Q: What does MS-PBEl give for Zr incorporated on the Hf sublattice in HfNiAuAl (space group P$\bar{3}$m1, #164) (1 in 8)?
A: The DOS near E$_F$ (about ±0.4 eV) is 0.443 states/eV per atom.

Task: estimate the r2SCAN+rVV10 result for the MgNi$_6$Ge$_6$(10$\bar{1}$1) surface (space group P6/mmm, #191) (3.8 Å film).
Answer: DOS near E$_F$ (about ±0.2 eV) 0.566 states/eV per atom

Q: What does r2SCAN give for MgCu$_6$Zn$_6$ (space group P6/mmm, #191) (remark: doubtful)?
A: The DOS near E$_F$ (about ±0.4 eV) is 0.286 states/eV per atom.

Q: What does LDA give for BaSrNiPtPb$_6$ (space group Amm2, #38)?
A: The cell volume per atom is 27 Å3/atom.

Q: What does HSE06 give for Au$_3$In$_4$Bi$_3$ (space group P3m1, #156)?
A: The calculated electronic band gap is 0.0 eV.

Task: estimate the r2SCAN result for Cd5HgS3Se3 (space group P3m1).
Answer: a 4.260 Å and c lattice constant 20.84 Å

Task: estimate the PBEsol result for the (010) surface of Hg2ZnSeTe2 (space group Cm) (6.6 Å film).
Answer: surface energy per unit area 0.2 J/m²

Q: What does r2SCAN give for Rb$_2$CaCl$_2$I$_2$ (space group I4/mmm, #139)?
A: The cell volume per atom is 38 Å3/atom.

Q: What does MS2 give for TaNbMoWSe$_8$ (space group Pm, #6)?
A: The calculated electronic band gap is 0.0 eV.

Task: estimate the HSE12s+SOC result for Sn3S3Se2Te (space group Cm).
Answer: calculated direct band gap 0.734 eV

Q: What does r2SCAN give for RhNi$_2$Al$_4$ (space group C2/m, #12)?
A: The a is 7.055 Å, the unit-cell parameter b is 4.073 Å, the c lattice constant is 6.960 Å, the density ρ is 5.790 g/cc, the mean nearest-neighbour distance is 2.437 Å and the average distance from Rh to its 14 nearest neighbors is 2.665 Å.

Q: What does TPSSh give for BaSrLa$_2$Cu$_2$S$_6$ (space group Amm2, #38)?
A: The calculated electronic band gap is 2.0 eV.

Q: What does PET-OMat-S (machine-learned potential) give for the SrNiCu$_2$(11$\bar{2}$0) surface (space group R3m, #160) (4.1 Å film)?
A: The surface energy per unit area is 1.0 J/m².

Q: What does r2SCAN+D4 give for the In$_2$GaAl$_2$As$_5$(010) surface (space group Imm2, #44) (4.1 Å film)?
A: The E$_{vac}$ − E$_{CBM}$ is 3.7 eV.

Task: estimate the r2SCAN+D3(BJ)-ATM result for Ag2GeSbS4 (space group Pmn21).
Answer: DOS near E$_F$ (about ±0.4 eV) 0.113 states/eV per atom

Task: estimate the HSE06 result for Hf$_4$In$_2$BN (space group P$\bar{3}$m1, #164) (remark: doubtful: it includes the strain energy of another functional's geometry).
Answer: ΔE$_f$ -0.8 eV per atom